crystal; symmetry; system; method; result
Hf4Mn; I4/m, #87; zirconium dopant on a hafnium site, 1 of 20 replaced; HSE06; density of states within about 0.4 eV of the Fermi energy 0.680 states/eV per atom
TaPd2Cu (110) surface; P4/mmm, #123; slab thickness = 10.0 Å; LDA; work function Φ 4.84 eV